Simulation summary

According to PBE, a Sn-for-Cd substitution in CdZn2O3 (P3m1) (substituted fraction x = 1/4) has a lattice parameter along the a axis of 3.352 Å, a c lattice constant of 8.510 Å, a ⟨d⟩ from the doped site to its 4 NNs of 2.160 Å and a relative change in volume per atom of 0.435 %.